Computed values

When La2Te (Cmcm) is calculated with r²SCAN+rVV10, the La 5d projected DOS at the Fermi level (states/eV per La atom) is 1.05, the La 4f projected DOS at the Fermi level (states/eV per La atom) is 0.10, the Te 5s projected DOS at the Fermi level (states/eV per Te atom) is 0.011 and the Te 5p projected DOS at the Fermi level (states/eV per Te atom) is 0.066.
We ran DFT-r2SCAN on CaYPd4Sn2 (P-6m2) and found that its Ca 3d projected DOS at the Fermi level (states/eV per Ca atom) is 0.30, its Y 4d projected DOS at the Fermi level (states/eV per Y atom) is 0.58, its Pd 4d projected DOS at the Fermi level (states/eV per Pd atom) is 0.21, its Sn 5s projected DOS at the Fermi level (states/eV per Sn atom) is 0.035 and its Sn 5p projected DOS at the Fermi level (states/eV per Sn atom) is 0.72.
We ran DFT-r2SCAN on CaCoGe3 (I4mm) and found that its Ca 3d projected DOS at the Fermi level (states/eV per Ca atom) is 0.17, its Co 3d projected DOS at the Fermi level (states/eV per Co atom) is 0.71, its Ge 4s projected DOS at the Fermi level (states/eV per Ge atom) is 0.048 and its Ge 4p projected DOS at the Fermi level (states/eV per Ge atom) is 0.23.
We ran r²SCAN+rVV10 on Pd2PtTe6 (C2/m) and found that its Pd 4d projected DOS at the Fermi level (states/eV per Pd atom) is 0.24, its Pt 5d projected DOS at the Fermi level (states/eV per Pt atom) is 0.14, its Te 5s projected DOS at the Fermi level (states/eV per Te atom) is 0.012 and its Te 5p projected DOS at the Fermi level (states/eV per Te atom) is 0.41.
We ran DFT-r2SCAN on CoPt8Cu2 (C2/m) and found that its Co 3d projected DOS at the Fermi level (states/eV per Co atom) is 0.68, its Pt 5d projected DOS at the Fermi level (states/eV per Pt atom) is 0.86 and its Cu 3d projected DOS at the Fermi level (states/eV per Cu atom) is 0.28.
We ran r²SCAN+rVV10 on Ba8Cu3In4N5 (Immm) and found that its Ba 5d projected DOS at the Fermi level (states/eV per Ba atom) is 0.22, its Cu 3d projected DOS at the Fermi level (states/eV per Cu atom) is 0.038, its In 5s projected DOS at the Fermi level (states/eV per In atom) is 0.032, its In 5p projected DOS at the Fermi level (states/eV per In atom) is 0.50 and its N 2p projected DOS at the Fermi level (states/eV per N atom) is 0.060.
We ran DFT-r2SCAN on Ag3AuF12 (P-1) and found that its Ag 4d projected DOS at the Fermi level (states/eV per Ag atom) is 0.20, its Au 5d projected DOS at the Fermi level (states/eV per Au atom) is 0.025 and its F 2p projected DOS at the Fermi level (states/eV per F atom) is 0.042.
We ran DFT-r2SCAN on Ce2CrN3 (Immm) and found that its Ce 5d projected DOS at the Fermi level (states/eV per Ce atom) is 0.17, its Ce 4f projected DOS at the Fermi level (states/eV per Ce atom) is 0.83, its Cr 3d projected DOS at the Fermi level (states/eV per Cr atom) is 0.15 and its N 2p projected DOS at the Fermi level (states/eV per N atom) is 0.017.
We ran DFT-r2SCAN on MgPt2In (P4/mmm) and found that its Pt 5d projected DOS at the Fermi level (states/eV per Pt atom) is 0.16, its In 5s projected DOS at the Fermi level (states/eV per In atom) is 0.074 and its In 5p projected DOS at the Fermi level (states/eV per In atom) is 0.29.
When Sr3Pt8Ge (R3m) is calculated with DFT-r2SCAN, the Sr 4d projected DOS at the Fermi level (states/eV per Sr atom) is 0.27, the Pt 5d projected DOS at the Fermi level (states/eV per Pt atom) is 0.47, the Ge 4s projected DOS at the Fermi level (states/eV per Ge atom) is 0.024 and the Ge 4p projected DOS at the Fermi level (states/eV per Ge atom) is 0.88.
When LaRuH5 (P2_1/m) is calculated with DFT-r2SCAN, the La 5d projected DOS at the Fermi level (states/eV per La atom) is 0.43, the La 4f projected DOS at the Fermi level (states/eV per La atom) is 0.063, the Ru 4d projected DOS at the Fermi level (states/eV per Ru atom) is 0.57 and the H 1s projected DOS at the Fermi level (states/eV per H atom) is 0.021.
When Hf2Pd2Ge (P4/mbm) is calculated with DFT-r2SCAN, the Hf 5d projected DOS at the Fermi level (states/eV per Hf atom) is 0.49, the Pd 4d projected DOS at the Fermi level (states/eV per Pd atom) is 0.10, the Ge 4s projected DOS at the Fermi level (states/eV per Ge atom) is 0.024 and the Ge 4p projected DOS at the Fermi level (states/eV per Ge atom) is 0.22.
We ran DFT-r2SCAN on CoPdSn4 (R-3m) and found that its Co 3d projected DOS at the Fermi level (states/eV per Co atom) is 0.63, its Pd 4d projected DOS at the Fermi level (states/eV per Pd atom) is 0.14, its Sn 5s projected DOS at the Fermi level (states/eV per Sn atom) is 0.070 and its Sn 5p projected DOS at the Fermi level (states/eV per Sn atom) is 0.21.
When LaIrIn3 (Pnma) is calculated with DFT-r2SCAN, the La 5d projected DOS at the Fermi level (states/eV per La atom) is 0.48, the La 4f projected DOS at the Fermi level (states/eV per La atom) is 0.088, the Ir 5d projected DOS at the Fermi level (states/eV per Ir atom) is 0.38, the In 5s projected DOS at the Fermi level (states/eV per In atom) is 0.029 and the In 5p projected DOS at the Fermi level (states/eV per In atom) is 0.25.
When Sc2NiAl8 (P4/mmm) is calculated with DFT-r2SCAN, the Sc 3d projected DOS at the Fermi level (states/eV per Sc atom) is 0.52, the Ni 3d projected DOS at the Fermi level (states/eV per Ni atom) is 0.22 and the Al 3p projected DOS at the Fermi level (states/eV per Al atom) is 0.18.
When YSc2PtGa3Ge2 (Amm2) is calculated with DFT-r2SCAN, the Ge 4p projected DOS at the Fermi level (states/eV per Ge atom) is 0.15.
When MnNi4Ga (C2/m) is calculated with DFT-r2SCAN, the Mn 3d projected DOS at the Fermi level (states/eV per Mn atom) is 0.32, the Ni 3d projected DOS at the Fermi level (states/eV per Ni atom) is 0.73, the Ga 4s projected DOS at the Fermi level (states/eV per Ga atom) is 0.067 and the Ga 4p projected DOS at the Fermi level (states/eV per Ga atom) is 0.18.
When CaAu2Al4Si (P4/nmm) is calculated with DFT-r2SCAN, the Ca 3d projected DOS at the Fermi level (states/eV per Ca atom) is 0.23, the Au 5d projected DOS at the Fermi level (states/eV per Au atom) is 0.037, the Al 3p projected DOS at the Fermi level (states/eV per Al atom) is 0.22 and the Si 3p projected DOS at the Fermi level (states/eV per Si atom) is 0.22.
When NdPtSi (I4_1md) is calculated with DFT-r2SCAN, the Nd 5d projected DOS at the Fermi level (states/eV per Nd atom) is 0.82, the Pt 5d projected DOS at the Fermi level (states/eV per Pt atom) is 0.31 and the Si 3p projected DOS at the Fermi level (states/eV per Si atom) is 0.65.
We ran r²SCAN+rVV10 on RbAmPo2 (R-3m) and found that its Am 6d projected DOS at the Fermi level (states/eV per Am atom) is 0.12, its Am 5f projected DOS at the Fermi level (states/eV per Am atom) is 1.95 and its Po 6p projected DOS at the Fermi level (states/eV per Po atom) is 0.60.
When CoSbTe (Pmn21) is calculated with DFT-r2SCAN, the Co 3d projected DOS at the Fermi level (states/eV per Co atom) is 0.40, the Sb 5s projected DOS at the Fermi level (states/eV per Sb atom) is 0.036, the Sb 5p projected DOS at the Fermi level (states/eV per Sb atom) is 0.082, the Te 5s projected DOS at the Fermi level (states/eV per Te atom) is 0.026 and the Te 5p projected DOS at the Fermi level (states/eV per Te atom) is 0.11.
We ran DFT-r2SCAN on CrMnNi14 (P4/mmm) and found that its Cr 3d projected DOS at the Fermi level (states/eV per Cr atom) is 2.20, its Mn 3d projected DOS at the Fermi level (states/eV per Mn atom) is 0.30 and its Ni 3d projected DOS at the Fermi level (states/eV per Ni atom) is 1.18.
We ran DFT-r2SCAN on CePd2Ga (Pnma) and found that its Ce 5d projected DOS at the Fermi level (states/eV per Ce atom) is 0.56, its Ce 4f projected DOS at the Fermi level (states/eV per Ce atom) is 0.93, its Pd 4d projected DOS at the Fermi level (states/eV per Pd atom) is 0.17, its Ga 4s projected DOS at the Fermi level (states/eV per Ga atom) is 0.049 and its Ga 4p projected DOS at the Fermi level (states/eV per Ga atom) is 0.57.
When TbZnSn2 (P4/nmm) is calculated with DFT-r2SCAN, the Tb 5d projected DOS at the Fermi level (states/eV per Tb atom) is 0.61, the Zn 3d projected DOS at the Fermi level (states/eV per Zn atom) is 0.010, the Sn 5s projected DOS at the Fermi level (states/eV per Sn atom) is 0.040 and the Sn 5p projected DOS at the Fermi level (states/eV per Sn atom) is 0.34.